As measured, Rb (Im-3m) has a = 5.59 Å (bcc).
Task: estimate the revPBE result for Rb in Im-3m.
Answer: a-axis lattice constant 5.831 angstrom

Task: estimate the r2SCAN meta-GGA result for tetragonal BaMoO4.
Answer: energy of cohesion 5.91 eV per atom